Simulation summary

formula; symmetry; theory; result
GaMoO6Sc; P42nm; r²SCAN; "strongest Raman line 820 cm-1; strongest Raman line percent of area 38; strongest Raman line efficiency 950 ×10⁻⁹ per cm per sr; total Raman efficiency 2500 ×10⁻⁹ per cm per sr; mean electronic permittivity 5.68"
gamma-AlBaF5; -; r²SCAN; "strongest Raman line 504 cm-1; strongest Raman line percent of area 15; strongest Raman line efficiency 4.1 ×10⁻⁹ per cm per sr; total Raman efficiency 27 ×10⁻⁹ per cm per sr; mean electronic permittivity 2.21"
GaVO4; C2/m; r²SCAN; "strongest Raman line 96 cm-1; strongest Raman line percent of area 37; strongest Raman line efficiency 3800 ×10⁻⁹ per cm per sr; total Raman efficiency 10000 ×10⁻⁹ per cm per sr; mean electronic permittivity 5.09"
orthorhombic O5Tb2Ti; -; r²SCAN; "strongest Raman line 798 cm-1; strongest Raman line percent of area 18; strongest Raman line efficiency 180 ×10⁻⁹ per cm per sr; total Raman efficiency 960 ×10⁻⁹ per cm per sr; mean electronic permittivity 4.17"
Mg4V2O9; P-3c1; r²SCAN; "strongest Raman line 808 cm-1; strongest Raman line percent of area 27; strongest Raman line efficiency 630 ×10⁻⁹ per cm per sr; total Raman efficiency 2400 ×10⁻⁹ per cm per sr; mean electronic permittivity 4.56"
Sr6Te3Se2S; C2/m; r2SCAN+rVV10 and r2SCAN; "strongest Raman line 163 cm-1; strongest Raman line percent of area 56; strongest Raman line efficiency 58 ×10⁻⁹ per cm per sr; total Raman efficiency 100 ×10⁻⁹ per cm per sr; mean electronic permittivity 5.05"
Ag2S3Si; P21/c; r²SCAN; "strongest Raman line 405 cm-1; strongest Raman line percent of area 36; strongest Raman line efficiency 970 ×10⁻⁹ per cm per sr; total Raman efficiency 2700 ×10⁻⁹ per cm per sr; mean electronic permittivity 5.81"
monoclinic BiO3Sc; -; r²SCAN; "strongest Raman line 400 cm-1; strongest Raman line percent of area 23; strongest Raman line efficiency 480 ×10⁻⁹ per cm per sr; total Raman efficiency 2000 ×10⁻⁹ per cm per sr; mean electronic permittivity 5.27"
AgPS4Zn; Pna21; r²SCAN; "strongest Raman line 409 cm-1; strongest Raman line percent of area 23; strongest Raman line efficiency 930 ×10⁻⁹ per cm per sr; total Raman efficiency 4000 ×10⁻⁹ per cm per sr; mean electronic permittivity 5.81"
CdK2O2; Pbcn; r²SCAN; "strongest Raman line 440 cm-1; strongest Raman line percent of area 18; strongest Raman line efficiency 48 ×10⁻⁹ per cm per sr; total Raman efficiency 270 ×10⁻⁹ per cm per sr; mean electronic permittivity 3.34"
Ge4S6Si; Cc; r2SCAN+rVV10 and r2SCAN; "strongest Raman line 222 cm-1; strongest Raman line percent of area 9; strongest Raman line efficiency 2000 ×10⁻⁹ per cm per sr; total Raman efficiency 22000 ×10⁻⁹ per cm per sr; mean electronic permittivity 7.43"
RbBi2; Fd-3m; r2SCAN+rVV10; strongest Raman line 76 cm-1
MoO2Cl2·H2O; Pmn21; r2SCAN+rVV10 and r2SCAN; "strongest Raman line 771 cm-1; strongest Raman line percent of area 48; strongest Raman line efficiency 2600 ×10⁻⁹ per cm per sr; total Raman efficiency 5400 ×10⁻⁹ per cm per sr; mean electronic permittivity 3.57"
Ga2S2Se2Zn; P1; r²SCAN; "strongest Raman line 178 cm-1; strongest Raman line percent of area 43; strongest Raman line efficiency 1300 ×10⁻⁹ per cm per sr; total Raman efficiency 3000 ×10⁻⁹ per cm per sr; mean electronic permittivity 6.11"
RhSnTi; Cm; r²SCAN; "strongest Raman line 94 cm-1; strongest Raman line percent of area 29; strongest Raman line efficiency 14000 ×10⁻⁹ per cm per sr; total Raman efficiency 49000 ×10⁻⁹ per cm per sr; mean electronic permittivity 25.06"
Se4SnZr; Imm2; r2SCAN+rVV10 and r2SCAN; "strongest Raman line 292 cm-1; strongest Raman line percent of area 39; strongest Raman line efficiency 22000 ×10⁻⁹ per cm per sr; total Raman efficiency 58000 ×10⁻⁹ per cm per sr; mean electronic permittivity 9.74"
CaHfS6Sc2; R3; r²SCAN; "strongest Raman line 112 cm-1; strongest Raman line percent of area 18; strongest Raman line efficiency 670 ×10⁻⁹ per cm per sr; total Raman efficiency 3700 ×10⁻⁹ per cm per sr; mean electronic permittivity 6.80"
AlB6O18Sr6Y; R-3; r²SCAN; "strongest Raman line 950 cm-1; strongest Raman line percent of area 26; strongest Raman line efficiency 22 ×10⁻⁹ per cm per sr; total Raman efficiency 84 ×10⁻⁹ per cm per sr; mean electronic permittivity 3.01"
MgZnSe2; R3m; r2SCAN+rVV10 and r2SCAN; "strongest Raman line 54 cm-1; strongest Raman line percent of area 64; strongest Raman line efficiency 89 ×10⁻⁹ per cm per sr; total Raman efficiency 140 ×10⁻⁹ per cm per sr; mean electronic permittivity 5.26"
In2SnTe4; I-4; r2SCAN+rVV10 and r2SCAN; "strongest Raman line 104 cm-1; strongest Raman line percent of area 55; strongest Raman line efficiency 110000 ×10⁻⁹ per cm per sr; total Raman efficiency 200000 ×10⁻⁹ per cm per sr; mean electronic permittivity 13.87"
P4Sr3; Fdd2; r2SCAN+rVV10 and r2SCAN; "strongest Raman line 319 cm-1; strongest Raman line percent of area 21; strongest Raman line efficiency 3400 ×10⁻⁹ per cm per sr; total Raman efficiency 16000 ×10⁻⁹ per cm per sr; mean electronic permittivity 8.33"
Se2Si; I-42d; r2SCAN+rVV10 and r2SCAN; "strongest Raman line 189 cm-1; strongest Raman line percent of area 60; strongest Raman line efficiency 2200 ×10⁻⁹ per cm per sr; total Raman efficiency 3700 ×10⁻⁹ per cm per sr; mean electronic permittivity 5.98"
Ga3InO6; P-1; r²SCAN; "strongest Raman line 178 cm-1; strongest Raman line percent of area 16; strongest Raman line efficiency 25 ×10⁻⁹ per cm per sr; total Raman efficiency 160 ×10⁻⁹ per cm per sr; mean electronic permittivity 3.85"
B3Be3F4LiO9Sr3; R3m; r²SCAN; "strongest Raman line 991 cm-1; strongest Raman line percent of area 19; strongest Raman line efficiency 7.1 ×10⁻⁹ per cm per sr; total Raman efficiency 38 ×10⁻⁹ per cm per sr; mean electronic permittivity 2.50"